Formula	Case	Method	Remark	Force pulling the departing fragment back (at 119.21 fs) [eV/Å]	Force pulling the departing fragment back (at 145.34 fs) [eV/Å]	Force pulling the departing fragment back (at 172.34 fs) [eV/Å]	Force pulling the departing fragment back (at 205.34 fs) [eV/Å]	Force pulling the departing fragment back (at 249.28 fs) [eV/Å]	Force pulling the departing fragment back (at 291.28 fs) [eV/Å]
initially bare amorphous HfO2, then modified (O replaced by 2 Br: 0.8 per nm²)	recoil ejection of HfBr from the surface, kick along the outward normal to the group HfBr as a whole with ligands that it shared with its neighbours, which has 5 Hf-O and 1 Br-Hf bonds to the surface and whose Hf lies 1.65 Å below the highest atom, 1.19 nm² cell at 0 K, one trajectory after a recoil of 20.77 eV, the departing fragment being the kicked atoms with any ligands that hung on them, less any that have broken away	r²SCAN molecular dynamics	a learned potential made the glass	2.70	-1.49	4.89	4.58	0.12	3.47